Computed values

thermal ALD of Ru on Ru(0001) from Ru(C6H6)(tmm), then O2, then NH3, doses: 10 Pa for 2 s then 100 Pa for 10 s then 100 Pa for 10 s, with 5 s purges, tmm: trimethylenemethane by a mean-field microkinetic model on rev-vdW-DF2 (worse than guessing on published processes) (remark: this model missed its lab check; the model has no sink for the precursor's carbon, so any that stays limits growth; no sign that the precursor is stable; rests on which adsorbates are assumed to crowd each other; the precursor may go on decomposing, so the real window may end far lower; the film may be impure) => highest temperature of the ALD window (scanned from 50 to 400 °C) 400 °C